DFT results

compound & space group & system & functional & remark & harmonic mean of the directional hole effective masses [m₀] \\
\hline
Li$_5$PSe & P4/mmm, no. 123 & - & MS0 & doubtful & 0.472 \\
Li$_2$CdSiSeTe$_3$ & Cm, no. 8 & - & DFT (PBEsol) & doubtful & 0.770 \\
LiAgS & Cmme, no. 67 & - & r2SCAN meta-GGA & - & 0.504 \\
TiGeO4 & I-4m2 & +1.2% biaxial strain in the (001) plane & rev-vdW-DF2 & doubtful & 1.876 \\
Cd$_2$GeSe$_4$ & I$\bar{4}$, no. 82 & - & r2SCAN meta-GGA & - & 0.349 \\
Ca2MgS3 & P-3m1 & - & SCAN & - & 0.563 \\
PN$_2$Br$_5$ & P1, no. 1 & - & HSE06+D3(BJ) & doubtful & 1.561 \\
ScSeCl & F$\bar{4}$3m, no. 216 & - & PBEsol+SOC & doubtful & 0.499 \\
Li$_2$TiF$_6$ & P$\bar{3}$1m, no. 162 & - & r2SCAN meta-GGA & doubtful & 2.187 \\
Pb$_2$HgSeTe$_2$ & P1, no. 1 & - & r2SCAN meta-GGA & doubtful & 0.351 \\
Fr2CaTe2 & Ibam & - & r2SCAN meta-GGA & - & 1.082 \\
Ca2BaTe3 & P-3m1 & - & DFT-LDA & - & 0.309 \\